{"compound": "gaseous ZnMe(NMe2)", "system": "name: (dimethylamido)(methyl)zinc", "method": "CCSD(T)//ωB97X-D3(BJ)", "remark": "not checked against measurements", "first vertical ionization energy [eV]": 7.63}
{"compound": "gaseous MoMeCl3", "system": "name: trichloro(methyl)molybdenum", "method": "ωB97M-V//ωB97X-D3(BJ)", "remark": "not checked against measurements", "first vertical ionization energy [eV]": 8.73, "IE_ad [eV]": 8.54, "EA_v [eV]": 1.64, "AEA [eV]": 2.44, "VDE (anion) [eV]": 3.12}
{"compound": "gaseous MoCpH(CO)2", "system": "name: dicarbonyl(cyclopentadienyl)hydridomolybdenum", "method": "PBE0-D3(BJ)//ωB97X-D3(BJ)", "remark": "not checked against measurements; a ground state's spin is unsure", "first vertical ionization energy [eV]": 7.47, "IE_ad [eV]": 7.19, "EA_v [eV]": 1.39, "AEA [eV]": 1.82}
{"compound": "gaseous GeMe3Et", "system": "name: ethyltrimethylgermane", "method": "PBE0-D3(BJ)//ωB97X-D3(BJ)", "remark": "not checked against measurements", "first vertical ionization energy [eV]": 9.39, "IE_ad [eV]": 8.36}
{"compound": "gaseous SnI3", "system": "name: tin triiodide", "method": "r2SCAN-D4//ωB97X-D3(BJ)", "remark": "not checked against measurements", "first vertical ionization energy [eV]": 8.19, "IE_ad [eV]": 7.77, "AEA [eV]": 3.77}
{"compound": "gaseous OsO2F", "system": "name: fluorodioxoosmium", "method": "PBE0-D3(BJ)//ωB97X-D3(BJ)", "remark": "not checked against measurements", "first vertical ionization energy [eV]": 10.54, "IE_ad [eV]": 10.28, "EA_v [eV]": 2.26, "AEA [eV]": 2.48, "VDE (anion) [eV]": 2.82}
{"compound": "gaseous RuH(PF3)3", "system": "name: hydridotris(trifluorophosphine)ruthenium", "method": "PBE0-D3(BJ)//ωB97X-D3(BJ)", "remark": "not checked against measurements", "first vertical ionization energy [eV]": 8.21, "IE_ad [eV]": 7.24, "EA_v [eV]": 2.05, "AEA [eV]": 2.84, "VDE (anion) [eV]": 3.69}
{"compound": "gaseous AlMe2(OMe)", "system": "name: methoxodimethylaluminium", "method": "B2GP-PLYP-D3(BJ)//ωB97X-D3(BJ)", "remark": "not checked against measurements", "first vertical ionization energy [eV]": 9.80, "IE_ad [eV]": 8.97}
{"compound": "gaseous SnMe3Cl", "system": "name: chlorotrimethyltin", "method": "r2SCAN-D4//ωB97X-D3(BJ)", "remark": "not checked against measurements", "first vertical ionization energy [eV]": 9.45, "IE_ad [eV]": 8.87, "AEA [eV]": 0.28, "VDE (anion) [eV]": 1.88}
{"compound": "gaseous Ru(Me-amd)", "system": "name: (N,N'-dimethylacetamidinato)ruthenium", "method": "PBE0-D3(BJ)//ωB97X-D3(BJ)", "remark": "not checked against measurements; a ground state's spin is unsure; not a one-electron transition, so may not be a spectrum's first strong band", "first vertical ionization energy [eV]": 6.23}
{"compound": "gaseous W(CO)4(PH3)", "system": "name: tetracarbonyl(phosphine)tungsten", "method": "r2SCAN-D4//ωB97X-D3(BJ)", "remark": "not checked against measurements", "first vertical ionization energy [eV]": 7.95, "IE_ad [eV]": 7.87, "EA_v [eV]": 1.66, "AEA [eV]": 1.95, "VDE (anion) [eV]": 2.15}
{"compound": "gaseous GaH3(PH3)", "system": "name: trihydrido(phosphine)gallium", "method": "r2SCAN-D4//ωB97X-D3(BJ)", "remark": "not checked against measurements", "first vertical ionization energy [eV]": 9.94, "adiabatic ionisation energy (cation relaxes to weakly associated fragments) [eV]": 8.12, "EA (adiabatic, to the rearranged anion) [eV]": 0.29, "anion VDE (rearranged anion structure) [eV]": 2.38}
{"compound": "gaseous GaH(OH)2", "system": "name: hydridodihydroxogallium", "method": "ωB97M-V//ωB97X-D3(BJ)", "remark": "not checked against measurements", "first vertical ionization energy [eV]": 11.40, "IE_ad [eV]": 10.54, "AEA [eV]": 0.23, "VDE (anion) [eV]": 1.30}
{"compound": "gaseous AuS", "system": "name: gold monosulfide", "method": "ωB97M-V//ωB97X-D3(BJ)", "remark": "not checked against measurements", "first vertical ionization energy [eV]": 8.89, "IE_ad [eV]": 8.88, "EA_v [eV]": 2.28, "AEA [eV]": 2.27, "VDE (anion) [eV]": 2.28}
{"compound": "gaseous LaMeCl2", "system": "name: dichloro(methyl)lanthanum", "method": "ωB97M-V//ωB97X-D3(BJ)", "remark": "not checked against measurements", "first vertical ionization energy [eV]": 9.00, "IE_ad [eV]": 8.15, "EA_v [eV]": 0.99, "AEA [eV]": 1.07, "VDE (anion) [eV]": 1.17}
{"compound": "gaseous GaBr3(C2H4)", "system": "name: tribromo(ethylene)gallium", "method": "PBE0-D3(BJ)//ωB97X-D3(BJ)", "remark": "not checked against measurements", "first vertical ionization energy [eV]": 9.88, "IE_ad [eV]": 9.44, "EA_v [eV]": 0.40, "AEA [eV]": 2.22, "VDE (anion) [eV]": 3.44}
{"compound": "gaseous CFClBr", "system": "name: bromochlorofluoromethyl radical", "method": "PBE0-D3(BJ)//ωB97X-D3(BJ)", "remark": "not checked against measurements", "first vertical ionization energy [eV]": 9.07, "EA_v [eV]": 0.69, "AEA [eV]": 2.02, "VDE (anion) [eV]": 3.28}
{"compound": "gaseous Al(tBu)2", "system": "name: bis(tert-butyl)aluminium", "method": "CCSD(T)//ωB97X-D3(BJ)", "remark": "not checked against measurements", "first vertical ionization energy [eV]": 6.51, "EA_v [eV]": 0.86, "AEA [eV]": 1.21, "VDE (anion) [eV]": 1.45}
{"compound": "gaseous CrCp2", "system": "name: bis(cyclopentadienyl)chromium", "method": "ωB97M-V//ωB97X-D3(BJ)", "first vertical ionization energy [eV]": 5.48, "IE_ad [eV]": 5.43}
{"compound": "gaseous Si(OH)(OEt)3", "system": "name: triethoxy(hydroxy)silane", "method": "ωB97M-V//ωB97X-D3(BJ)", "remark": "not checked against measurements", "first vertical ionization energy [eV]": 10.15, "IE_ad [eV]": 9.42}
{"compound": "gaseous SiCl3(NMe2)", "system": "name: trichloro(dimethylamino)silane", "method": "PBE0-D3(BJ)//ωB97X-D3(BJ)", "remark": "not checked against measurements", "first vertical ionization energy [eV]": 9.01, "IE_ad [eV]": 8.41, "AEA [eV]": 0.30, "VDE (anion) [eV]": 2.42}
{"compound": "gaseous Ru(CO)(N2)", "system": "name: carbonyl(dinitrogen)ruthenium", "method": "B2GP-PLYP-D3(BJ)//ωB97X-D3(BJ)", "remark": "not checked against measurements", "first vertical ionization energy [eV]": 7.68, "IE_ad [eV]": 7.57, "EA_v [eV]": 1.37, "AEA [eV]": 1.60, "VDE (anion) [eV]": 1.60}
{"compound": "gaseous LaMe2", "system": "name: dimethyllanthanum", "method": "r2SCAN-D4//ωB97X-D3(BJ)", "remark": "not checked against measurements", "first vertical ionization energy [eV]": 5.34, "IE_ad [eV]": 5.20, "EA_v [eV]": 0.57, "AEA [eV]": 0.59, "VDE (anion) [eV]": 0.61}
{"compound": "gaseous SiH3(NSi2H6)", "system": "name: trisilylamine (TSA)", "method": "PBE0-D3(BJ)//ωB97X-D3(BJ)", "remark": "not checked against measurements", "first vertical ionization energy [eV]": 9.44, "IE_ad [eV]": 8.96}
{"compound": "gaseous ZrCl3(NHMe)", "system": "name: trichloro(methylamido)zirconium", "method": "ωB97M-V//ωB97X-D3(BJ)", "remark": "not checked against measurements", "first vertical ionization energy [eV]": 9.75, "IE_ad [eV]": 9.02, "EA_v [eV]": 0.51, "AEA [eV]": 1.06, "VDE (anion) [eV]": 1.62}
{"compound": "gaseous IrHCl2", "system": "name: dichlorohydridoiridium", "method": "B2GP-PLYP-D3(BJ)//ωB97X-D3(BJ)", "remark": "not checked against measurements", "first vertical ionization energy [eV]": 9.66, "IE_ad [eV]": 9.62, "EA_v [eV]": 2.80, "AEA [eV]": 2.95, "VDE (anion) [eV]": 3.18}
{"compound": "gaseous Zr(NCO)(OMe)3", "system": "name: (isocyanato)trimethoxozirconium", "method": "r2SCAN-D4//ωB97X-D3(BJ)", "remark": "not checked against measurements", "first vertical ionization energy [eV]": 9.02, "IE_ad [eV]": 9.10, "AEA [eV]": 0.13, "VDE (anion) [eV]": 1.42}
{"compound": "gaseous [LiCl]2", "system": "name: lithium chloride dimer", "method": "CCSD(T)//ωB97X-D3(BJ)", "remark": "not checked against measurements", "first vertical ionization energy [eV]": 10.85, "IE_ad [eV]": 9.51}
{"compound": "gaseous MoF2Cl3", "system": "name: trichlorodifluoromolybdenum", "method": "B2GP-PLYP-D3(BJ)//ωB97X-D3(BJ)", "remark": "not checked against measurements", "first vertical ionization energy [eV]": 9.38, "IE_ad [eV]": 9.12, "EA_v [eV]": 3.38, "AEA [eV]": 3.84, "VDE (anion) [eV]": 4.11}
{"compound": "gaseous ReCl3", "system": "name: rhenium trichloride", "method": "B2GP-PLYP-D3(BJ)//ωB97X-D3(BJ)", "remark": "not checked against measurements", "first vertical ionization energy [eV]": 8.75, "IE_ad [eV]": 8.13, "EA_v [eV]": 2.51}
{"compound": "gaseous InMe(OtBu)", "system": "name: (tert-butoxo)(methyl)indium", "method": "B2GP-PLYP-D3(BJ)//ωB97X-D3(BJ)", "remark": "not checked against measurements", "first vertical ionization energy [eV]": 7.18, "IE_ad [eV]": 6.27, "EA_v [eV]": 1.32, "AEA [eV]": 1.73, "VDE (anion) [eV]": 1.93}
{"compound": "gaseous MoO2Cl(NEt2)", "system": "name: chloro(diethylamido)dioxomolybdenum", "method": "ωB97M-V//ωB97X-D3(BJ)", "remark": "not checked against measurements", "first vertical ionization energy [eV]": 9.40, "EA_v [eV]": 0.81, "AEA [eV]": 1.79, "VDE (anion) [eV]": 2.79}